{"formula": "cubic B3InN4", "sg": "P-43m, No. 215", "xc": "vdW-DF2", "lowest optical phonon at the zone centre (negative if imaginary) [cm⁻¹]": 273.3}
{"formula": "monoclinic Ir3SeTe5", "sg": "Cm, No. 8", "xc": "DFT-LDA", "calculated band gap [eV]": 0.00}
{"formula": "MgAl2NbO6", "sg": "R32", "xc": "DFT (PBEsol)", "density of states within about 0.2 eV of the Fermi level [states/eV per atom]": 0.475}
{"formula": "monoclinic As2Ga3Sb", "sg": "Cm, No. 8", "xc": "r2SCAN meta-GGA", "mean distance from the Ga site to its 4 nearest neighbours [Å]": 2.526}
{"formula": "hexagonal lithium potassium sulfate", "sg": "P63, No. 173", "xc": "DFT (PBE)", "lattice constant a [Å]": 5.204, "lattice constant c [Å]": 8.801, "density [g/cm³]": 2.287, "mean distance to the nearest neighbour [Å]": 1.754, "expt.": "a = 5.13, c = 8.6 Å (II, 298 K), density = 2.393 g/cm³ (293 K)"}
{"formula": "cubic ordered Hf0.75Ti0.25N", "sg": "Pm-3m, No. 221", "case": "+3% biaxial strain parallel to (001), zero out-of-plane strain", "xc": "r2SCAN meta-GGA", "calculated band gap [eV]": 0.00}
{"formula": "cubic ordered MgTe0.25Se0.75", "sg": "P-43m, No. 215", "xc": "r2SCAN meta-GGA", "hole mass (harmonic mean over directions) [m_e]": 0.534}
{"formula": "trigonal Bi2CdSi", "sg": "P3m1, No. 156", "xc": "DFT (PBE)", "calculated band gap [eV]": 0.00}
{"formula": "berlinite aluminum phosphate", "xc": "optB88-vdW", "remark": "doubtful", "hole mass (harmonic mean over directions) [m_e]": 3.864}
{"formula": "tetragonal PtSiZr", "sg": "P4222, No. 93", "xc": "DFT (PBEsol)", "density of states within about 0.4 eV of the Fermi level [states/eV per atom]": 0.692, "energy relative to the F-43m order [meV/atom]": 513.4}
{"formula": "rhombohedral Cu3S3SeV", "sg": "R3m, No. 160", "case": "biaxial ε∥ = +2.25%, (0001) plane", "xc": "r2SCAN meta-GGA", "strain normal to the (0001) plane [%]": -1.818}
{"formula": "rhombohedral Ni2Sb2SrZr", "sg": "R3m, No. 160", "xc": "MACE-MPA-0 (machine-learned potential)", "shear modulus (Hill average) [GPa]": 36.14, "Young's modulus (Hill average) [GPa]": 90.12, "elastic constant C11 [GPa]": 135.5, "elastic constant C12 [GPa]": 46.70, "elastic constant C13 [GPa]": 37.76, "elastic constant C33 [GPa]": 62.10}